Q: What does HSE06+D3 give for SnBiSe3 (tin bismuth selenide) [R-3, no. 148] (+1.6% biaxial strain in the (0001) plane)?
A: The volume is 30 Å³ per atom.

Q: What does r2SCAN give for intermetallic SrMg2Pd [Cmcm, no. 63]?
A: The volume is 25 Å³ per atom.

Task: estimate the HSE06 result for intermetallic Cr3W6Re2 [C2/m, no. 12].
Answer: volume 15 Å³ per atom

Q: What does PET-OMAD-S (machine-learned potential) give for Ti3CoPt2Si3 [P3m1] (-2% biaxial strain in the (0001) plane)?
A: The volume is 16 Å³ per atom.

Task: estimate the PBEsol result for Ti7AlN2 [Fm-3m].
Answer: volume 14 Å³ per atom

Task: estimate the PET-OMat-S (machine-learned potential) result for Co5NiSn6 [Cmmm].
Answer: volume 16 Å³ per atom

Q: What does PBEsol give for intermetallic Ni2Co3In3 [P-62m, no. 189]?
A: The volume is 15 Å³ per atom.

Q: What does PBEsol give for Rb4HfSe4 (rubidium hafnium selenide) [I-42m, no. 121]?
A: The volume is 49 Å³ per atom.